DFT results

crystal & system & method & bond length from Y to the ligand's sulfuryl O [Å] & min. Y–water bond length [Å] & d_max(Y–OH2) [Å] \\
\hline
[Y(SO4)(H2O)7]⁺(aq) & square antiprismatic, singlet, ligand bound by 1 sulfuryl O; ligand, in any protonation state: sulfate & B3LYP-D4/C-PCM with no outer waters & 2.291 & 2.398 & 2.443 \\